DFT results

an N vacancy with added F near the interface of Si3N4 on the polar faces of GaN, 3.4 Å into the amorphous Si3N4 from interface 1, the Ga face, (0001), of GaN against Si3N4
functional: HISS
remark: one site in one model; not checked against measurements
passivation energy referenced to molecular F2 (negative = exothermic, EF at mid-gap of GaN): -4.91 eV
passivation reaction energy (negative if exothermic) from HF, releasing 1/2 H2, Fermi level at mid-gap of GaN: -1.87 eV

F-decorated V_O near the interface between amorphous Al2O3 and the (-201) face of β-Ga2O3, 5.0 Å into the amorphous Al2O3 from interface 1
functional: HSE
remark: one site in one model; a lower structure may be missing; not checked against measurements
passivation reaction energy (negative if exothermic) exchanging atoms with F2 molecules (Fermi level at mid-gap of β-Ga2O3): -3.36 eV
passivation reaction energy (negative if exothermic) from HF, releasing 1/2 H2 (Fermi level at mid-gap of β-Ga2O3): -0.46 eV

O vacancy with added 2 F near the interface of SiO2 on Si(001) (model 2), 0.8 Å into the Si from interface 1
functional: r²SCAN
remark: one site in one model; not checked against measurements
E(products) − E(reactants) for passivation by atom exchange with molecular F2, with εF at silicon midgap: -7.53 eV
passivation reaction energy (negative if exothermic) from 2 HF, releasing H2 (Fermi level at mid-gap of Si): -1.90 eV

N_O with an additional F near the a-SiO2/a-InGaZnO4 interface, model 2, 3.5 Å into the amorphous InGaZnO4 from interface 1
functional: HISS
remark: one site in one model; includes a wider rearrangement of the stack; an unsure charge correction; not checked against measurements
E_reaction (passivation, F2 reservoir) at EF = E_midgap of amorphous InGaZnO4, negative for exothermic: -2.13 eV
ΔE_pass for HF → passivated defect + 1/2 H2, EF at midgap of a-InGaZnO4 (negative = exothermic): 0.91 eV